Simulation summary

## Sc<sub>3</sub>TlS<sub>5</sub> [P2<sub>1</sub>/m, No. 11]
HSE06 results
calculated least direct gap: 2.16 eV
calculated band gap with spin-orbit coupling: 2.10 eV

## B3AsO6 [C2]
HSE06 results
calculated least direct gap: 6.49 eV

## Pr<sub>2</sub>SeS<sub>2</sub> [Pnma, No. 62]
HSE06 results
remark: 4f levels left out
calculated least direct gap: 1.23 eV
calculated band gap with spin-orbit coupling: 1.16 eV

## BiPm<sub>3</sub>O<sub>6</sub> [Ia-3, No. 206]
HSE06 results
remark: 4f levels left out
calculated least direct gap: 3.52 eV
calculated band gap with spin-orbit coupling: 3.30 eV

## Gd<sub>2</sub>NH<sub>3</sub> [Pn-3m, No. 224]
HSE06 results
calculated least direct gap: 0.63 eV
calculated band gap with spin-orbit coupling: 0.56 eV
density: 7.10 g/cm³
energy above competing phases: 147 meV/atom

## 2H-AlAgO<sub>2</sub>
HSE06 results
calculated least direct gap: 4.09 eV
calculated band gap with spin-orbit coupling: 2.87 eV
density: 6.28 g/cm³
energy above competing phases: -32 meV/atom
experiment: AlAgO2 (orthorhombic β, Pna21): band gap = 2.95 eV

## SnRaO<sub>3</sub> [Pm-3m, No. 221]
HSE06 results
calculated least direct gap: 2.35 eV
calculated band gap with spin-orbit coupling: 2.13 eV

## Cs2CaCl4 [I4/mmm]
HSEsol results
calculated least direct gap: 6.52 eV
density: 3.07 g/cm³
energy above competing phases: 0 meV/atom